crystal; symmetry; case; functional; remark; result
bixbyite indium sesquioxide; -; substitutional Mg impurity at the In site complexed with a substitutional Ti impurity at the In site, charge +1, spin 1/2, on the In site with 6 O at a mean 2.18 Å and the In site with 6 O at a mean 2.19 Å, about C1 symmetry, nucleus: Mg with 6 O at 2.07 to 2.48 Å, part of the defect, 2.48 Å from the atom with the most spin; HSE06 hybrid DFT; a lower, rearranged state exists; "²⁵Mg nuclear quadrupole coupling constant 7.62 MHz; EFG asymmetry parameter η 0.44; N↑ − N↓ in the atom's Voronoi cell -0.002 electrons"
4H-silicon carbide; -; substitutional F impurity at the C site complexed with a substitutional Mg impurity at the Si site, 4H polytype, charge 0, spin 1/2, on the hexagonal site of C and the quasi-cubic site of Si, about C1 symmetry, nucleus: Mg with 1 F at 2.06 Å and 3 C at 2.06 to 2.07 Å, part of the defect, 3.26 Å from the atom with the most spin; PBEsol on HSE06 geometries; this charge is never the stable one; "²⁵Mg nuclear quadrupole coupling constant 21.0 MHz; N↑ − N↓ in the atom's Voronoi cell 0.029 electrons"
MgO; Fm-3m; Ga on Mg's site next to a vacancy of O, charge 0, spin 1/2, about C4v symmetry, nucleus: Mg with 5 O at 2.06 to 2.11 Å, 4.03 Å from the atom with the most spin; r²SCAN on HSE06 geometries; -; "²⁵Mg nuclear quadrupole coupling constant -0.39 MHz; N↑ − N↓ in the atom's Voronoi cell 0.195 electrons"